Crystal	Case	Theory	Remark	Result
clean monoclinic ZrO2(-111) slab	Cl atom (bonded to 2 Zr of the surface) of reacted GeCl4 (split into Cl3Ge (on O and Zr) and Cl (on Zr)), coverage 0.75 per nm²	HSE06 ΔSCF on r2SCAN+rVV10 geometries	not checked against measurements; other products may be lower	Cl 2p3/2 binding energy shift relative to Cl bonded to Ge in gas-phase GeCl4 -3.22 eV
Co(0001) (clean surface)	Cl atom (in ClHSi; bonded to Si) of reacted SiH3Cl (split into ClH2Si (on Co) and H (on Co)), coverage 1.19 per nm²	PBEsol ΔSCF on r2SCAN+rVV10 geometries	not checked against measurements; other products may be lower	ΔBE(Cl 2p3/2) vs. Cl bonded to Si in SiH3Cl(g) (adsorbate-free surface work function Φ added) -1.80 eV
AlN(0001) with H2O adsorbed on a quarter of the first-layer Al atoms and OH on all the others	Cl atom (bonded to Si; accepting an H bond from O; one of 2 alike) of intact adsorbed SiCl4, coverage 1.00 per nm²	r2SCAN ΔSCF on r2SCAN+rVV10 geometries	not checked against measurements; the slab has an unscreened polarization field; the surface is metastable, as it has a lower form; partly dissociated, with a bond stretched by over 18%; a bond of the surface opens	Cl 2p3/2 binding energy shift relative to Cl bonded to Si in gas-phase SiCl4 -2.51 eV; Cl 2p3/2 BE shift, initial-state part (reference: Cl bonded to Si in gas-phase SiCl4) -1.32 eV; Cl 2p3/2 BE shift due to final-state effects, referenced to Cl bound to Si in SiCl4 vapor -1.19 eV
clean NiSi(010) surface (indexed in Pnma with b as the shortest axis)	Cl atom (bonded to Si, and to Ni of the surface) of intact adsorbed SiMe2Cl2, coverage 0.89 per nm²	PBEsol ΔSCF on r2SCAN+rVV10 geometries	not checked against measurements; the thin slab distorts; the surface is metastable, as it has a lower form; at best metastable, as a reacted form is lower	core-level Cl 2p3/2 binding-energy shift (relative to Cl bonded to Si in gaseous SiMe2Cl2, after adding the adsorbate-free surface's work function) -0.74 eV
amorphous HfO2 with 6.7 F atoms/nm²	Cl atom (bonded to B) of intact adsorbed BCl3, coverage 0.84 per nm²	r2SCAN ΔSCF on r2SCAN+rVV10 geometries	not checked against measurements; one small patch, and a learned potential made the glass; the surface is metastable, as it has a lower form	Cl 2p3/2 binding energy shift relative to Cl bonded to B in gas-phase BCl3 -2.32 eV; Cl 2p3/2 BE shift, initial-state part (reference: Cl bonded to B in gas-phase BCl3) -1.00 eV; Cl 2p3/2 BE shift due to final-state effects, referenced to Cl bound to B in BCl3 vapor -1.32 eV
bare Si(100) slab with p(2×2) dimer buckling	Cl atom (in Cl2Si; bonded to Si; one of 2 alike) of the adsorbed product of the step SiCl3* → SiCl2* + Cl* (earlier: Si2Cl6 dissociates at its bond to SiCl3; SiCl3 = trichlorosilyl), coverage 0.85 per nm²	PBEsol ΔSCF on r2SCAN+rVV10 geometries	not checked against measurements; the product may have lower forms	Cl 2p3/2 binding energy shift relative to Cl bonded to Si in gas-phase Si2Cl6 -2.28 eV
α-cristobalite SiO2(101) with 4.9 OCH3 per nm²	Cl atom (in BCl2; bonded to B; one of 2 alike) of reacted BCl3 (split into BCl2 (on O) and CH3Cl (with CH3 from the slab, with no bond to the surface)), coverage 0.61 per nm²	PBEsol ΔSCF on r2SCAN+rVV10 geometries	not checked against measurements; other products may be lower	Cl 2p3/2 binding energy shift relative to Cl bonded to B in gas-phase BCl3 -2.10 eV
adsorbate-free wurtzite-type ZnO(10-10)	Cl atom (in ClMoO2; bonded to Mo, and to Zn of the surface) of reacted MoO2Cl2 (split into ClMoO2 (on O and Zn) and Cl (on Zn)), coverage 0.75 per nm²	HSE06 ΔSCF on r2SCAN+rVV10 geometries	not checked against measurements; other products may be lower	Cl 2p3/2 binding energy shift relative to Cl bonded to Mo in gas-phase MoO2Cl2 -2.69 eV
bare Si0.5Ge0.5(100), with buckled dimers (p(2×2))	Cl atom (bonded to Ta, and to Si of the surface) of intact adsorbed TaCl5, coverage 0.82 per nm²	r2SCAN ΔSCF on r2SCAN+rVV10 geometries	not checked against measurements; one random arrangement of the alloy; partly dissociated, with a bond stretched by over 18%	Cl 2p3/2 BE shift from the 5-atom average of Cl bonded to Ta in gas-phase TaCl5 -1.71 eV; initial-state part of the Cl 2p3/2 BE shift, referenced to Cl bonded to Ta in gaseous TaCl5, mean over 5 such atoms 0.16 eV; screening-induced part of the Cl 2p3/2 core-level shift relative to the average of 5 Cl atoms bonded to Ta in free TaCl5 molecules -1.87 eV
Cu(100) (clean surface)	Cl atom (bonded to 4 Cu of the surface; one of 2 alike) of reacted Cl2 (split into 2 × Cl (on Cu)), coverage 0.99 per nm²	RPBE ΔSCF on r2SCAN+rVV10 geometries	not checked against measurements; other products may be lower	Cl 2p3/2 XPS BE shift (ref. Cl bonded to Cl in Cl2 gas, adsorbate-free surface WF added) -4.71 eV
Ir(111) surface with a 1/4 ML (2×2) oxygen overlayer in fcc hollow sites	Cl atom (bonded to Si, and to Ir of the surface) of intact adsorbed SiCl2, coverage 0.98 per nm²	PBEsol ΔSCF on r2SCAN+rVV10 geometries	not checked against measurements; a bond of the surface opens	ΔBE(Cl 2p3/2) vs. Cl bonded to Si in SiCl2(g) (adsorbate-free surface work function Φ added) -1.67 eV
bare (110) face of InP	Cl atom (in Cl2HSi; bonded to Si; one of 2 alike) of reacted SiHCl3 (split into Cl2HSi (on P) and Cl (on In)), coverage 0.68 per nm²	HSE06 ΔSCF on r2SCAN+rVV10 geometries	not checked against measurements; other products may be lower	Cl 2p3/2 binding energy shift relative to Cl bonded to Si in gas-phase SiHCl3 -1.60 eV
bare Rh(111)	Cl atom (bonded to 3 Rh of the surface; one of 2 alike) of the adsorbed product of the step WCl4* → WCl3* + Cl* (earlier: WCl5 dissociates at its bond to Cl), coverage 1.01 per nm²	PBEsol ΔSCF on r2SCAN+rVV10 geometries	not checked against measurements; the product may have lower forms	ΔBE(Cl 2p3/2) vs. Cl bonded to H in HCl(g) (adsorbate-free surface work function Φ added) -3.43 eV
bare (0001)-oriented β-Si3N4 surface	Cl atom (bonded to Si, and to Si of the surface; Cl-Si 2.48 Å, Cl-surface Si 2.08 Å) of intact adsorbed Si2Cl6, coverage 0.67 per nm²	PBEsol ΔSCF on r2SCAN+rVV10 geometries	not checked against measurements; the surface is metastable, as it has a lower form; partly dissociated, with a bond stretched by over 18%; at best metastable, as a reacted form is lower	Cl 2p3/2 binding energy shift relative to Cl bonded to Si in gas-phase Si2Cl6 -0.94 eV
bare (010)-oriented β-Ga2O3 surface	Cl atom (bonded to 2 Ga of the surface) of reacted ZrCl4 (split into Cl3Zr (on Ga and O) and Cl (on Ga)), coverage 0.73 per nm²	PBEsol ΔSCF on r2SCAN+rVV10 geometries	not checked against measurements; the surface is metastable, as it has a lower form; other products may be lower	Cl 2p3/2 binding energy shift relative to Cl bonded to Zr in gas-phase ZrCl4 -0.39 eV
adsorbate-free (111) surface of CoSi2 with Si/Co/Si as its top three atomic layers	Cl atom (bonded to Si of the surface) of reacted MoOCl4 (split into Cl2MoO (on Co and Si), Cl (on Si) and Cl (on Co and Si)), coverage 0.91 per nm²	RPBE ΔSCF on r2SCAN+rVV10 geometries	not checked against measurements; other products may be lower	ΔBE(Cl 2p3/2) vs. Cl bonded to Mo in MoOCl4(g) (adsorbate-free surface work function Φ added) -2.25 eV
clean α-Al2O3(0001)	Cl atom (bonded to Al of the surface) of reacted SiMe2Cl2 (split into C2H6ClSi (on O) and Cl (on Al)), coverage 0.73 per nm²	PBEsol ΔSCF on r2SCAN+rVV10 geometries	not checked against measurements; other products may be lower	core-level Cl 2p3/2 binding-energy shift (relative to Cl bonded to Si in gaseous SiMe2Cl2) -2.69 eV
bare W(110)	Cl atom (in AlCl2; bonded to Al) of the adsorbed product of the step AlCl3 → AlCl2* + Cl*, coverage 0.88 per nm²	RPBE ΔSCF on r2SCAN+rVV10 geometries	not checked against measurements; the product may have lower forms	ΔBE(Cl 2p3/2) vs. Cl bonded to Al in AlCl3(g) (adsorbate-free surface work function Φ added) -3.19 eV
bare (111) face of Cu2O	Cl atom (in CH3AlCl; bonded to Al, and to Cu of the surface) of reacted AlMe2Cl (split into CH3AlCl (on Cu and O) and CH3O (with O from the slab, with no bond to the surface)), coverage 0.81 per nm²	r2SCAN ΔSCF on r2SCAN+rVV10 geometries	not checked against measurements; another termination may be more stable; the surface is metastable, as it has a lower form; other products may be lower	Cl 2p3/2 core-level shift vs. gas-phase dimethylaluminum chloride (Cl bonded to Al) -0.51 eV; initial-state part of the Cl 2p3/2 shift (relative to Cl bonded to Al in gaseous AlMe2Cl) 1.65 eV; final-state (screening) part of the Cl 2p3/2 shift (relative to Cl bonded to Al in gaseous AlMe2Cl) -2.16 eV
Mo(110) (clean surface)	Cl atom (bonded to Ta) of intact adsorbed TaCl5, coverage 0.89 per nm²	PBEsol ΔSCF on r2SCAN+rVV10 geometries	not checked against measurements; at best metastable, as a reacted form is lower; a charge-transfer final state, so the main line may lie higher	ΔE_B(Cl 2p3/2) + Φ(adsorbate-free surface), relative to the average over 5 Cl bonded to Ta in gaseous TaCl5 -3.67 eV
bare Ru(0001)	Cl atom (in Cl3Si; bonded to Si, and to Ru of the surface; one of 2 alike) of the adsorbed product of the step SiCl4 → SiCl3* + Cl*, coverage 0.99 per nm²	r2SCAN ΔSCF on r2SCAN+rVV10 geometries	not checked against measurements; the product may have lower forms	ΔBE(Cl 2p3/2) vs. Cl bonded to Si in SiCl4(g) (adsorbate-free surface work function Φ added) -2.48 eV; Cl 2p3/2 BE shift, initial-state part (adsorbate-free surface WF added, reference: Cl bonded to Si in gas-phase SiCl4) 0.46 eV; electronic relaxation part of the work-function-corrected chlorine 2p3/2 XPS shift vs. Cl attached to Si in SiCl4 vapour (Φ of the adsorbate-free surface added) -2.94 eV
bare cubic TaN(100), distorted	Cl atom (in Cl2Ge; bonded to Ge, and to Ta of the surface; one of 2 alike) of reacted GeCl4 (split into Cl2Ge (on Ta) and 2 × Cl (on Ta)), coverage 0.65 per nm²	PBEsol ΔSCF on r2SCAN+rVV10 geometries	not checked against measurements; the thin slab distorts; the surface is metastable, as it has a lower form; the slab is probably too thin, so it may be 0.4 eV off; other products may be lower	ΔBE(Cl 2p3/2) vs. Cl bonded to Ge in GeCl4(g) (adsorbate-free surface work function Φ added) -4.11 eV
(111) surface of TiN with a full oxygen overlayer where the next nitrogen layer would lie and hydrogen on every third oxygen atom	Cl atom (in Cl5Si2; bonded to Si; one of 5 alike) of the adsorbed product of the step O-H* + Si2Cl6 → O-Si(SiCl3)Cl2* + HCl (SiCl3 = trichlorosilyl), coverage 1.08 per nm²	RPBE ΔSCF on r2SCAN+rVV10 geometries	not checked against measurements; an idealized termination; the product may have lower forms; the hole is probably overscreened in this small cell; a charge-transfer final state, so the main line may lie higher	ΔBE(Cl 2p3/2) vs. Cl bonded to Si in Si2Cl6(g) (adsorbate-free surface work function Φ added) -2.49 eV
bare NiAl(110)	Cl atom (bonded to Nb) of intact adsorbed NbCl5, coverage 1.08 per nm²	RPBE ΔSCF on r2SCAN+rVV10 geometries	not checked against measurements; a charge-transfer final state, so the main line may lie higher	ΔE_B(Cl 2p3/2) + Φ(adsorbate-free surface), relative to the average over 5 Cl bonded to Nb in gaseous NbCl5 -3.56 eV
GaAs(110) with one OH adsorbed at each top-layer Ga site and one H at each top-layer As site	Cl atom (in Cl5Si2; bonded to Si; one of 5 alike) of the adsorbed product of the step O-H* + Si2Cl6 → O-Si(SiCl3)Cl2* + HCl (SiCl3 = trichlorosilyl), coverage 0.74 per nm²	PBEsol ΔSCF on r2SCAN+rVV10 geometries	not checked against measurements; the surface is metastable, as it has a lower form; the product may have lower forms	Cl 2p3/2 binding energy shift relative to Cl bonded to Si in gas-phase Si2Cl6 -1.21 eV
hydroxylated hexagonal La2O3(0001) (10.0 OH/nm²)	Cl atom (bonded to 3 La of the surface) of reacted Cl2 (split into 2 × Cl (on La)), coverage 0.83 per nm²	PBEsol ΔSCF on r2SCAN+rVV10 geometries	not checked against measurements; one of several forms of this termination; the surface is metastable, as it has a lower form; other products may be lower; a little less sure, as it converged slowly	chemical shift ΔE_b of the chlorine 2p3/2 binding energy relative to chlorine bonded to chlorine in Cl2 vapour -5.83 eV
bare Ge(100) slab with p(2×2) dimer buckling	Cl atom (bonded to Ge of the surface) of the adsorbed product of the step SiCl3* → SiCl2* + Cl* (earlier: Si2Cl6 dissociates at its bond to SiCl3; SiCl3 = trichlorosilyl), coverage 0.78 per nm²	PBEsol ΔSCF on r2SCAN+rVV10 geometries	not checked against measurements; the product may have lower forms	Cl 2p3/2 binding energy shift relative to Cl bonded to Si in gas-phase Si2Cl6 -3.39 eV